LDA run on Ni6Ge2Si(10-10) surface [P-62m], 5.6 Å thick layer finished: density of electronic states g(E) within roughly 0.2 eV on either side of the Fermi level = 0.644 states/eV per atom
PBEsol run on FrAgF5 [C2/m], (100) surface, 13.3 Å film finished: density of electronic states g(E) within roughly 0.2 eV on either side of the Fermi level = 0.080 states/eV per atom
HSE06 run on MnNi2Ga3 [P4/mmm], (110) surface, 3.9 Å film finished: density of electronic states g(E) within roughly 0.2 eV on either side of the Fermi level = 0.391 states/eV per atom, spin polarization P close to the Fermi level = -27.02 %, maximum atom-resolved spin moment = 4.343 Bohr magnetons
HSE06 run on Zr6RuIn(10-10) surface [R-3], 4.7 Å thick layer finished: density of electronic states g(E) within roughly 0.2 eV on either side of the Fermi level = 0.758 states/eV per atom